Calculated properties

## (2×1) Si(001) with H termination everywhere else, band of the Ge-B stretch of BH2 bonded to Ge and Si (mixed with the wag of BH2 bonded to Ge and Si; bend of SiH bonded to B and two Si; the higher in wavenumber of 2 such; one mode per cell) at the reacting site after the step BH3(g) → BH2* + H* (at the two atoms of one dimer (bare Si and bare Ge)), computational cell 2.4 nm² in area
r2SCAN+rVV10 results
remark: other bonds also changed, which the equation doesn't show; the product may have lower forms
mean length of the bonds involved in the stretch: 1.990 Å
Cartesian interatomic force constant along the bond: 11.2 eV/Å²
participation of the named motion in the band: 42 %

## OH-terminated α-cristobalite SiO2(101) with 4.9 single Si-OH groups per nm², band of the symmetric Hf-O stretch of O bonded to two Hf (mixed with the Hf-N stretch of N bonded to two C and Hf; Hf-O stretch of OH bonded to two Hf; one mode per cell) at the reacting site after the step Hf-O-H* + Hf(NMe2)4 → Hf-O-Hf(NMe2)3* + HNMe2 (earlier: HfCl4 binds at O-H and loses Cl as HCl, then H2O replaces the grafted group's Cl with OH, releasing HCl (three times)), computational cell 1.6 nm² in area
r2SCAN+rVV10 results
remark: the product may have lower forms
mean length of the bonds involved in the stretch: 1.985 Å
Cartesian interatomic force constant along the bond: 15.9 eV/Å²
participation of the named motion in the band: 26 %

## bare InAs(110), band of the In-N stretch of N bonded to two C and In (mixed with the skeletal bend at N bonded to two C and In; one mode per cell) at the reacting site after the step SiMe3(NMe2) → SiMe3* + NMe2*, 1.6 nm² cell
r2SCAN+rVV10 results
remark: the product may have lower forms
mean length of the bonds involved in the stretch: 2.087 Å
Cartesian interatomic force constant along the bond: 10.9 eV/Å²
participation of the named motion in the band: 43 %

## hydroxylated monoclinic ZrO2(-111), with 4.5 bridging OH per nm², band of the Zr-O stretch of OH bonded to Zr (one mode per cell) at the reacting site after the step O-HfCl3* + H2O → O-HfCl2(OH)* + HCl (earlier: HfCl4 binds at O-H and loses Cl as HCl), 1.3 nm² cell
DFT-PBEsol results
remark: the product may have lower forms
mean length of the bonds involved in the stretch: 2.075 Å

## La2O3(0001) (hexagonal, hydroxylated, 10.0 OH/nm²), band of the O-H stretch of weakly hydrogen-bonded OH bonded to three La (the higher in wavenumber of 2 such; one mode per cell) at the reacting site after the step O-HfCl3* + H2O → O-HfCl2(OH)* + HCl (earlier: HfCl4 binds at O-H and loses Cl as HCl), computational cell 1.2 nm² in area
rev-vdW-DF2 results
remark: one of several forms of this termination; the product may have lower forms
mean length of the bonds involved in the stretch: 0.977 Å

## β-Si3N4(0001) with 6.0 NH2 and 6.0 NH per nm², band of the antisymmetric N-H stretch of weakly hydrogen-bonded NH2 bonded to Si (one mode per cell) at the reacting site before the step N-H* + SiHCl3 → N-SiHCl2* + HCl, 1.5 nm² cell
r2SCAN+rVV10 results
mean length of the bonds involved in the stretch: 1.011 Å
Cartesian interatomic force constant along the bond: 41.9 eV/Å²
H-bond length d(H···N): 2.24 Å

## amorphous InGaZnO4 surface with 6.9 OH groups per nm², band of the O-H stretch of weakly hydrogen-bonded OH bonded to Ga and In (one mode per cell) at the reacting site before the step O-H* + O-SiH3* → (O)2SiH2* + H2 (earlier: SiH3(NiPr2) binds at O-H and loses NiPr2 as HNiPr2), computational cell 1.2 nm² in area
DFT-PBEsol results
remark: one small patch, and a learned potential made the glass
mean length of the bonds involved in the stretch: 0.982 Å

## cubic (zinc-blende) ZnS(110) with H2S adsorbed two-thirds molecularly and one-third dissociatively as SH and H, at one molecule per surface Zn site, band of the S-H stretch of hydrogen-bonded SH2 bonded to Zn (one mode per cell) at the reacting site after the step S-H* + HfCl4 → S-HfCl3* + HCl, computational cell 1.2 nm² in area
r2SCAN+rVV10 results
remark: the product may have lower forms
mean length of the bonds involved in the stretch: 1.379 Å
Cartesian interatomic force constant along the bond: 18.1 eV/Å²
H-bond length d(H···S): 2.22 Å

## bare (111)-oriented Ir, band of the symmetric C-H stretch of CH2 bonded to C and Ir (one mode per cell) at the reacting site after the step Pt(MeCp)Me3 → C9H15Pt* + H* (Pt(MeCp)Me3 dissociates at a C-H bond of the ring's methyl), computational cell 1.0 nm² in area
r2SCAN+rVV10 results
remark: the product may have lower forms
mean length of the bonds involved in the stretch: 1.090 Å
Cartesian interatomic force constant along the bond: 31.0 eV/Å²

## hydroxylated monoclinic HfO2(-111) with terminal and bridging OH densities of 2.3 and 2.3 nm⁻² respectively, band of the O-H stretch of hydrogen-bonded OH bonded to two Hf (one mode per cell) at the reacting site after the step OH* + MeSO3H → O3SMe* + H2O, computational cell 1.3 nm² in area
r2SCAN+rVV10 results
remark: the product may have lower forms
mean length of the bonds involved in the stretch: 0.966 Å
Cartesian interatomic force constant along the bond: 47.1 eV/Å²
H-bond length d(H···O): 2.02 Å